Simulation summary

Compound  Case  Functional  Remark  Core-level Ir 4f7/2 binding energy (from the Fermi level, calibrated to one measured line) [eV]  Core-level Ir 4f7/2 binding-energy shift (relative to the substrate's own line) [eV]
Ir(111), with a quarter layer of O in fcc hollows (2×2)  surface Ir atom (bonded to 9 Ir, and to Co of the adsorbate; 1.2 Å below the adsorbate-free surface's top heavy atom) beside intact adsorbed CoCp(CO)2, coverage 0.98 per nm²  RPBE ΔSCF on r²SCAN+rVV10 geometries  its lab check passed, but had no case like this; at best metastable, as a reacted form is lower; a bond of the surface opens  60.30  -0.51